Simulation summary

Within r²SCAN+rVV10, Cu_3/H:Si(100)-(2×1), each dimer atom singly H-capped (lowest-energy non-flat-lying structure) is found to have a r_min(Cu-Cu) within the cluster of 2.28 angstrom, a closest contact with a surface H atom of 1.62 angstrom, a cluster charge by Bader (QTAIM) partitioning of -0.04 e, a Hirshfeld-partitioned net spin moment on the supported cluster of 0.3 Bohr magnetons and an E_adh (vs. isolated cluster at its as-adsorbed geometry, positive if bound) of 3.43 eV.